We ran GGA-PBEsol on C substituting for Ge (site 3 of 4) in SnSi3Ge4 (Cm) (12.5% C) and found that its calculated gap between filled and empty levels is 0.000 eV.